First-principles data

At the r2SCAN on HSE06 geometries level, a substitutional Fe impurity at the Ti site (Fe_{Ti}) in anatase titania [I41/amd, tetragonal] (charge -2, spin 2, about D2d symmetry, nucleus: Ti with 6 O at 1.83 to 2.00 Å, 3.75 Å from the atom with the most spin, mean of 4 alike) (remark: hardly checked against measurements for such a metal; in a test radical the isotropic part was over 25% off the all-electron value) shows an A_iso(⁴⁷Ti) of -0.80 MHz and an anisotropic HFCC b(⁴⁷Ti) in A∥ = A_iso + 2b of 0.21 MHz.
At the GGA-PBEsol level, Mn dopant at the coincident-lattice interphase boundary between Cu(111) and body-centred cubic Ta(110) (one solute atom per 0.78 nm², matched at 14:10 surface cells, rotated by 10.2°, Ta strained by 3.1% and -2.7%) (remark: the same calculation in r2SCAN missed its lab check; an idealized interface, with no sites tried inside the Ta; the conductor would break within itself first) shows an effect of solute on work of separation, per solute atom, Rice-Wang (positive = cohesion-enhancing, negative = embrittling), Cu-side fracture surface carrying the solute of 0.28 eV.
According to transition-state theory on optB88-vdW//r2SCAN+rVV10, SiH2Cl2 adsorbed on Si0.5Ge0.5(100)-(2×1) slab with one H adsorbed on each atom of the surface dimers (1.22 nm² cell) (remark: not checked against measurements; one random arrangement of the alloy) has a log10 of the rate constant for non-dissociative desorption in s⁻¹ at 150 °C of 12.3 and a log10 of the rate constant for non-dissociative desorption in s⁻¹ at 250 °C of 12.9.
According to GGA-PBEsol, Ba-doped SrTiO3 perovskite (3 Ba replacing Sr per 4 f.u.) (lowest arrangement found, (111) film at -2% biaxial strain, space group Pm) (remark: not checked against measurements; for one orientation of the dopants) has a wavenumber of the lowest-lying optic mode at the Brillouin-zone centre (20-atom cell, no LO–TO splitting) of 99 cm-1 and a maximum optical phonon frequency at Γ (20-atom cell, LO–TO splitting neglected) of 805 cm-1.
According to HSE06 on r2SCAN geometries, an O vacancy holding one H (charge 0; as H on metal; the missing O was bonded to 2 Ga and 1 Zn; nearest metals Ga at 1.6 Å, Ga at 1.9 Å, Zn at 2.2 Å, Ga at 3.2 Å and Ga at 3.3 Å) in amorphous In-Ga-Zn-O (In:Ga:Zn = 1:3:2) (remark: not checked against measurements; a learned potential made the glass; this form is never the stable one in HSE06) has an RMS field spread σ_B of the whole In, Ga and H EPR hyperfine pattern about its center of gravity of 89.0 mT, a second-moment width √M_2 of the full In, Ga and H ESR hyperfine envelope omitting the nucleus with the largest share of M_2 of 9.2 mT and an effective fraction of the ~170-atom cell over which the spin is delocalised (participation ratio) of 0.035.
At the DFT-LDA level, wurtzite GaN with B on 8.33% of the cation sites ((0001) film at +2% biaxial strain, one quasi-random Ga44B4N48 cell) (remark: not checked against measurements) shows an open-circuit LA velocity along c, v_L^D of 8.11 km s⁻¹.
At the r²SCAN level, Mn on Ga's site at the threading screw (c-type) dislocation in hexagonal gallium(III) nitride [P63mc, hexagonal] (Burgers vector [0001], line along [0001], lowest core structure found, one defect per 10.4 Å of line) shows a distance between manganese and its closest atom in the bulk, charge 0 of 1.92 Å, a Lowdin charge of Mn, bulk defect in charge state 0 of 1.42 e, a Hirshfeld μ(Mn), bulk site, charge state 0 of 3.55 μ_B and a relaxation volume Ω_rel in the bulk for charge state 0 of 1.3 Å3.
At the scalar-relativistic LDA level, a pair of neutral Mg and Kr atoms in vacuum (lowest electronic state found, relative to the separate atoms) (remark: not checked against measurements) shows a potential energy of interaction with the atoms 1.8 Å apart of 5.237 eV, a potential energy of interaction with the atoms 2 Å apart of 2.730 eV, a potential energy of interaction with the atoms 2.2 Å apart of 1.483 eV, a potential energy of interaction with the atoms 2.4 Å apart of 0.820 eV, a potential energy of interaction with the atoms 2.6 Å apart of 0.445 eV and a potential energy of interaction with the atoms 2.8 Å apart of 0.224 eV.